Simulation summary

rutile GeO2 (space group P42/mnm), N on O's site, charge 0, spin 1/2, about C2v symmetry, nucleus: Ge with 5 O at 1.88 to 1.89 Å and 1 N at 1.93 Å, 1.93 Å from the atom with the most spin by PBEsol on HSE06 geometries => ⁷³Ge quadrupolar coupling constant -15.0 MHz, spin density integrated over the atom's Voronoi cell -0.006 electrons
β-silicon nitride (space group P6_3/m), Ge_Si center, charge -1, spin 1/2, about Cs symmetry, nucleus: Ge with 4 N at 1.88 to 1.92 Å, part of the defect and with the most spin by PBEsol on HSE06 geometries (remark: this charge is never the stable one) => ⁷³Ge quadrupolar coupling constant -19.9 MHz, spin density integrated over the atom's Voronoi cell 0.302 electrons
α-quartz silicon dioxide, (Ge_Si–C_Si) defect complex, charge -1, spin 1/2, about C1 symmetry, nucleus: Ge with 4 O at 1.80 to 2.00 Å, part of the defect and with the most spin by r2SCAN on HSE06 geometries (remark: this charge is never the stable one) => ⁷³Ge quadrupolar coupling constant 40.3 MHz, spin density integrated over the atom's Voronoi cell 0.455 electrons
wurtzite aluminum nitride (space group P6_3mc), Ge_N center, charge +1, spin 1, about Cs symmetry, nucleus: Ge with 4 Al at 2.28 to 2.42 Å, part of the defect and with the most spin by DD-PBE0 on HSE06 geometries => ⁷³Ge quadrupolar coupling constant 140 MHz, spin density integrated over the atom's Voronoi cell 0.928 electrons
wurtzite GaN (space group P63mc), Ge on N's site, charge +1, spin 1, about C3v symmetry, nucleus: Ge with 4 Ga at 2.26 to 2.35 Å, part of the defect and with the most spin by PBEsol on HSE06 geometries => ⁷³Ge quadrupolar coupling constant 111 MHz, spin density integrated over the atom's Voronoi cell 0.716 electrons